At the mBEEF level, a neutral V_Ir center (site 1 of 2) in CrIr3 (Pmmn) (32-atom supercell, Cr-rich conditions) (remark: doubtful: it includes the strain energy of another functional's geometry) shows an E_form of 1.51 eV.

According to r²SCAN, a neutral H_i center in YGa2Sb (P4/mmm) (32 atoms per supercell, pure elements as reference) has an E_form of 1.16 eV.

At the LDA level, BaSrTiSnO6 (F-43m) (remark: doubtful: it includes the strain energy of another functional's geometry) shows an alloy formation enthalpy from the Fm-3m parent compounds Ba2TiSnO6 and Sr2TiSnO6 of 5.532 meV atom⁻¹.

At the GGA-PBEsol level, a neutral Ar_i center in Sc6BiO12 (R-3) (calculated in a cell of 38 atoms) shows a maximum host-atom displacement Δr_max of 2.484 Å.

At the HSE level, Ba2Sr2Ge2AsSe7 (P1) (distant pair) shows a calculated max. energy gap near E_F of 0.874 eV and a calculated energy gap between occupied and unoccupied states of 0.874 eV.

At the HSE level, the (11-20) surface of Ga3AlPAs3 (P3m1) (9.9 Å film) shows a γ_surf of 0.64 J/m².

According to r²SCAN, Nb substituting for In in InGaZnO4 (R3m) (1 in 4) has an energy of substitution of -0.47 eV.

At the PET-MAD-S 1.6+D3(BJ) (machine-learned potential) level, a sheet of CdAt2 (R-3m) (3 layers) shows a cleaving energy of 0.27 J/m².